When Al6Ga3ZrHf2 (space group Fmmm) (pressurized to 4 GPa) is calculated with r2SCAN, the volume per atom is 16.6 Å^3/atom.